First-principles data

Q: What does r2SCAN+rVV10 give for NaPa₂TaO₈ in C2?
A: The heat of formation is -3.41 eV atom⁻¹.

Q: What does r2SCAN+rVV10 give for PbHgI4 in Cm?
A: The heat of formation is -0.51 eV atom⁻¹.